First-principles data

Q: What does r2SCAN with HSE06 band edges give for Ce_Si in β-Si3N4 (space group No. 176) (atoms exchanged with reservoirs of the pure elements) (remark: not converged with the cell's size; not checked against measurements)?
A: The midgap formation energy is 2.94 eV and the q minimizing the formation energy E_f(q) at E_F = E_g/2 above the VBM is 0.00 e.

Q: What does DFT-r2SCAN give for an In atom (bonded to 6 O; 3.82 Å from the defect) at interstitial H (charge -1; as H on metal; nearest metals In at 1.9 Å, In at 2.0 Å, Ga at 2.8 Å, Ga at 3.0 Å and In at 3.5 Å) in a-In–Ga–Zn–O with cation ratio In:Ga:Zn = 3:2:1 (remark: not checked against measurements; a learned potential made the glass; the structure isn't a minimum in HSE06; usually not the lowest form at this charge; without the cell's charged background, about 0.2 eV higher per unit of positive charge; with the core hole its sign may differ)?
A: The In 1s BE shift (initial state only) vs. mean In BE of the defect-free film is -0.01 eV and the defect-induced initial-state shift in the In 1s binding energy of the same atom is 0.08 eV.

Q: What does HSE06-D3//r2SCAN+rVV10 give for (3-aminopropyl)triethoxysilane adsorbed on hydroxylated monoclinic ZrO2(-111), with 4.5 bridging OH per nm² (0.75 intact molecules per nm²) (remark: not checked against measurements; a bond of the surface opens)?
A: The adsorbate binding energy E_b (more negative = stronger binding) is -2.43 eV.

Q: What does DD-PBE0 on HSE06 geometries give for V_Al in w-AlN (charge -2, spin 1/2, about Cs symmetry, nucleus: Al with 4 N at 1.87 to 1.90 Å, 1.87 Å from the atom with the most spin, mean of 2 alike) (remark: the isotropic part lacks core polarization)?
A: The isotropic ²⁷Al HFCC is -29.0 MHz and the ²⁷Al anisotropic hyperfine constant b (A∥ = a + 2b) is 1.19 MHz.

Q: What does DFT-PBEsol give for Sc migration by the vacancy mechanism in β-Ga2O3 (space group C2/m) (path: the lowest for long-range travel along one line, on Ga's site, paired with a vacancy of Ga, charge -3) (remark: depends on the cell's size; not checked against measurements)?
A: The migration energy ΔE_m is 1.95 eV.

Q: What does rev-vdW-DF2 give for Ru(C2H4)Cl3/Ru(0001) (remark: some starts fell apart, so it may be short-lived)?
A: The nearest-neighbour distance from adsorbate Ru to surface Ru is 2.45 Å, the minimum bond length from adsorbed-species carbon to surface ruthenium is 2.16 Å, the minimum bond length from adsorbed-species chlorine to surface ruthenium is 2.40 Å, the Ru-C bond length of the adsorbed species is 2.10 Å, the C-C bond length of the adsorbed species is 1.52 Å and the C-H bond length of the adsorbed species is 1.15 Å.

Task: estimate the transition-state theory on optB88-vdW//r2SCAN+rVV10 result for the reaction O-H* + HfCl4 → O-HfCl3* + HCl at a full inhibitor layer of acetylacetone (enol) (bound by Hacac + OH* → C5H7O2* + H2O; 3.1 per nm²) on amorphous Ta2O5 with 4.7×10¹⁴ OH/cm² (1.27 nm² supercell, gas pressure 10 Pa) (remark: not checked against measurements; one patch of a glass that a learned potential made; the slab has a lower form; with estimated vibrations).
Answer: log₁₀ of the net reaction rate per surface site (s⁻¹) at 150 °C, side reactions ignored 4.1, log₁₀ of the net reaction rate per surface site (s⁻¹) at 250 °C, side reactions ignored 4.1 and log₁₀ of the net reaction rate per surface site (s⁻¹) at 350 °C, side reactions ignored 4.1

Task: estimate the r2SCAN+rVV10 result for interstitial Mo in zinc-blende InSb (space group F-43m) (remark: the spin is unsure; a lower state may be missing).
Answer: unpaired electron count at charge +2 4, unpaired electron count at charge +1 5, μ_Mo in the PAW sphere at defect charge state q = +2 3.08 μ_B and μ_Mo in the PAW sphere at defect charge state q = +1 3.41 μ_B

Q: What does DFT-r2SCAN give for an O atom (bonded to 1 In, 1 Ga and 1 Zn; 3.65 Å from the defect) at interstitial H (charge -1; as a hydroxyl; nearest metals Zn at 2.5 Å, Zn at 2.5 Å, Zn at 3.2 Å, Ga at 3.6 Å and In at 3.6 Å) in InGaZnO4 (amorphous, low density, 4.75 g/cm³) (remark: not checked against measurements; a learned potential made the glass; metals trap two of the electrons, and in HSE06 such forms are almost never as stable as charge +1; without the cell's charged background, about 0.2 eV higher per unit of positive charge; with the core hole its sign may differ)?
A: The O 1s BE shift (initial state only) vs. mean O BE of the defect-free film is -0.17 eV and the defect-induced initial-state shift in the O 1s binding energy of the same atom is -0.13 eV.

Q: What does r2SCAN-D4//ωB97X-D3(BJ) give for the gas-phase reaction Si(CH3)3(OCH3) + SiH(OSiH3)3 → Si(CH3)3(Si(OSiH3)3) + CH3OH (second reactant: a molecular model of a hydride; surface modeled: silica) (remark: not checked against measurements)?
A: The 298 K activation enthalpy for the singlet channel measured from the separated-reactant asymptote is 261.4 kJ mol⁻¹.

Task: estimate the r2SCAN on r2SCAN+rVV10 geometries result for a free-standing (110) film of 4 cation layers cut from rutile (P42/mnm) TiO2 (2×1 cell, with 1 × (O replaced by 2 F) on each face per 38 Å² cell) (remark: not checked against measurements; these methods wrongly put other TiO2 phases below rutile).
Answer: energy relative to the bulk rutile (P42/mnm) phase and free HF and H2O at 0 K -9.8 meV per cation

Q: What does r2SCAN + Boltzmann transport (3- and 4-phonon and isotope scattering) give for zinc blende CdTe (RTA solution of the Boltzmann transport equation at 300 K)?
A: The phonon mean-free-path threshold below which 10% of heat conduction occurs is 9.1 nm, the phonon mean-free-path threshold below which 50% of heat conduction occurs is 170 nm and the phonon mean-free-path threshold below which 90% of heat conduction occurs is 1400 nm.

Q: What does HSE06 on r2SCAN geometries give for Si (Fd-3m) with Bi on 3.12% of the Si sites (1.5×10²¹ cm⁻³) (periodic array of neutral dopants, at the undoped r2SCAN lattice, no spin-orbit coupling) (remark: this method missed its lab check)?
A: The calculated change in E_g on adding as many electrons to the undoped host in jellium is -0.055 eV, the optical effective mass of the undoped host with the same number of electrons added in a jellium background is 0.353 mₑ and the unscreened plasma frequency of the undoped host with the same number of electrons in a jellium background is 2.46 eV.

Task: estimate the DFT-r2SCAN result for wurtzite GaN with 16.7% Sc on the cation sublattice ((0001) film, -3% biaxial strain, one Ga40Sc8N48 SQS, single-domain) (remark: the same calculation in r2SCAN+rVV10 missed its lab check).
Answer: substrate-clamped piezoelectric constant d33,f in the out-of-plane direction 1.35 pm/V

Task: estimate the ωB97X-D3(BJ) result for gaseous SiMe(NMe2)2 (name: bis(dimethylamido)(methyl)silicon).
Answer: algebraically smallest sum of Hirshfeld atomic spin populations over one NMe2 ligand 0.11 and maximum Hirshfeld spin population on a single dimethylamido ligand 0.13

Q: What does PBE0-D3(BJ) give for gaseous NbBr5?
A: The dipole moment μ is 0.01 D, the E_HOMO is -8.23 eV, the calculated energy gap between the HOMO and LUMO is 3.97 eV, the zero-point energy is 11.9 kJ mol⁻¹ and the S_m° (T = 298 K) is 443 J/(mol K).